Calculated properties

1. amorphous SnO2, Ti on Sn's site: HSE06 (remark: this method missed its lab check; a learned potential made the glass; only 2 of 6 sites gave a value) trap level σ over sites (vertical transition -1 → 0, energies from E_v) 0.05 eV
2. melt-quenched amorphous Ge35Sb20Se45: r2SCAN with HSE06's shift (remark: a learned potential made the glass; this method failed a lab check: Tauc gap, between like materials) calculated optical gap E_opt from Tauc extrapolation 0.734 eV
3. amorphous P15Se55Te30: r2SCAN with HSE06's shift (remark: a learned potential made the glass; this method failed a lab check: Tauc gap, between like materials) calculated optical gap E_opt from Tauc extrapolation 1.031 eV
4. melt-quenched amorphous HfAlLaOxNy (Hf:Al:La = 50:25:25, O:N = 89:11): r2SCAN+rVV10 (remark: a learned potential made the glass) constant-volume specific heat (harmonic approximation, 500 K) 0.376 J g⁻¹ K⁻¹, constant-volume specific heat (harmonic approximation, 600 K) 0.389 J g⁻¹ K⁻¹